When thermal ALD of Ir on Ir(111) using CpIr(COD) and H2 (doses: 10 Pa for 2 s then 100 Pa for 10 s, with 5 s purges, cod: 1,5-cyclooctadiene) is calculated with a mean-field microkinetic model on rev-vdW-DF2 (worse than guessing on published processes) (remark: this model missed its lab check; the model has no sink for the precursor's carbon, so any that stays limits growth; no growth of Ir; that may be false, as this functional puts deposition too far uphill), the net Ir growth per cycle (100 °C) is 0.00 atoms/nm².